Calculated properties

Within WC, Y2NiZn [P4/mmm, #123] is found to have a lowest optical phonon at the zone centre (negative if imaginary) of 92.83 cm⁻¹.
SrGaSiH [P3m1, #156] ((10-10) plane strained biaxially by -1.2%) was studied in HSE, where its lowest optical phonon at the zone centre (negative if imaginary) equals 129.9 cm⁻¹.
Li2Ta2SeO3 [P3m1, #156] was studied in GGA-PBEsol, where its lowest optical phonon at the zone centre (negative if imaginary) equals -85.52 cm⁻¹.
FePt2Cd [P4/mmm, #123] was studied in PET-OMat-S (machine-learned potential), where its lowest optical phonon at the zone centre (negative if imaginary) equals 76.43 cm⁻¹.
Experiment gives unstrained BaS (B1, rock salt, Fm-3m) a refractive index of 2.155 (at 589 nm). Experiment gives unstrained BaS (rock-salt, Fm-3m) an electronic permittivity of 4.64. Within GGA-PBEsol, rock-salt barium sulfide [Fm-3m, #225] ((111) plane strained biaxially by +0.8%) is found to have a lowest optical phonon at the zone centre (negative if imaginary) of 142.4 cm⁻¹, a mean electronic relative permittivity of 4.982, a long-wavelength refractive index (mean over directions) of 2.232 and a birefringence (extraordinary less ordinary index) of -0.007.
Within GGA-PBEsol, Ni6Al5Ge [Cmmm, #65] is found to have a lowest optical phonon at the zone centre (negative if imaginary) of 82.50 cm⁻¹.
V10Fe [C2/m] was studied in MACE-MPA-0 (machine-learned potential), where its lowest optical phonon at the zone centre (negative if imaginary) equals 165.0 cm⁻¹.
HgMn6Te7 [I-4m2, #119] was studied in MACE-MPA-0 (machine-learned potential), where its lowest optical phonon at the zone centre (negative if imaginary) equals 22.98 cm⁻¹.
Within HSE06+D3, C4Cl3CoO4Pb [R3, #146] (keeping the C4Cl3CoO4Sn lattice) is found to have a lowest optical phonon at the zone centre (negative if imaginary) of 40.62 cm⁻¹.
zinc metastannate [P4/mbm, #127] was studied in MACE-MPA-0 (machine-learned potential), where its lowest optical phonon at the zone centre (negative if imaginary) equals -175.4 cm⁻¹.
Co2Sn3 [C2/m, #12] was studied in PET-OMat-S (machine-learned potential), where its lowest optical phonon at the zone centre (negative if imaginary) equals 34.56 cm⁻¹.
AcInOTe2 [P4/nmm, #129] was studied in GGA-PBEsol, where its lowest optical phonon at the zone centre (negative if imaginary) equals -30.61 cm⁻¹.
Within GGA-PBEsol, AsNi2GaO6 [R3, #146] is found to have a lowest optical phonon at the zone centre (negative if imaginary) of 167.2 cm⁻¹.
Pt6NiBi [P4/mmm, #123] was studied in r²SCAN (remark: doubtful: the run may have ended in a false, metastable or unconverged electronic or spin state), where its lowest optical phonon at the zone centre (negative if imaginary) equals -154.8 cm⁻¹.
galena (PbS) [Fm-3m] (+1% biaxial strain in the (110) plane) was studied in PET-MAD-S 1.6 (machine-learned potential), where its lowest optical phonon at the zone centre (negative if imaginary) equals 55.41 cm⁻¹.
KIrSe2 [R-3m, #166] was studied in GGA-PBEsol, where its lowest optical phonon at the zone centre (negative if imaginary) equals 100.6 cm⁻¹.
Within rVV10, C3H6NSb [C2/c, #15] (pressurized to 2 GPa) is found to have a lowest optical phonon at the zone centre (negative if imaginary) of 35.68 cm⁻¹.
Within GGA-PBEsol, V3Co4Ge2Si2 [Immm] is found to have a lowest optical phonon at the zone centre (negative if imaginary) of 93.30 cm⁻¹.
RuNi2Si4 [R-3m] was studied in MACE-MPA-0 (machine-learned potential), where its lowest optical phonon at the zone centre (negative if imaginary) equals 103.3 cm⁻¹.
Within GGA-PBEsol, MgZnGa [I4mm, #107] is found to have a lowest optical phonon at the zone centre (negative if imaginary) of 121.6 cm⁻¹.
Sr2LaTaO6 [R-3, #148] was studied in MACE-MPA-0 (machine-learned potential), where its lowest optical phonon at the zone centre (negative if imaginary) equals 72.63 cm⁻¹.
Within GGA-PBEsol, cubic cesium lead chloride (under biaxial strain of -3% in the (001) plane, other dimensions fixed) is found to have a lowest optical phonon at the zone centre (negative if imaginary) of -30.65 cm⁻¹.
Within MACE-MPA-0 (machine-learned potential), Cs2RbIrO6 [Fm-3m] is found to have a lowest optical phonon at the zone centre (negative if imaginary) of -44.91 cm⁻¹.
Hf8Ru3Au [P4/mmm] was studied in HSE, where its lowest optical phonon at the zone centre (negative if imaginary) equals 36.40 cm⁻¹.
Within GGA-PBEsol, Ba2MnSeO6 [P4/mmm, #123] (remark: not the ground state) is found to have a lowest optical phonon at the zone centre (negative if imaginary) of -488.5 cm⁻¹.
BaWPO6 [P312] was studied in GGA-PBEsol, where its lowest optical phonon at the zone centre (negative if imaginary) equals 86.51 cm⁻¹.
Co2Cu7Sn3 [Imm2, #44] was studied in MACE-MPA-0 (machine-learned potential), where its lowest optical phonon at the zone centre (negative if imaginary) equals 75.45 cm⁻¹.
CsCaP [P4/nmm, #129] was studied in LDA, where its lowest optical phonon at the zone centre (negative if imaginary) equals 51.16 cm⁻¹.
Within PET-MAD-S 1.6 (machine-learned potential), CuTlSeS [P-4, #81] is found to have a lowest optical phonon at the zone centre (negative if imaginary) of 37.64 cm⁻¹.
Within PET-OMat-S (machine-learned potential), Mn4CuTe8 [F-43m, #216] is found to have a lowest optical phonon at the zone centre (negative if imaginary) of 53.50 cm⁻¹.
Within MACE-MPA-0 (machine-learned potential), Ti4MnCu3 [P4/mmm, #123] is found to have a lowest optical phonon at the zone centre (negative if imaginary) of 69.78 cm⁻¹.
HfZr4N5 [I4/mmm, #139] was studied in GGA-PBEsol, where its lowest optical phonon at the zone centre (negative if imaginary) equals 102.5 cm⁻¹.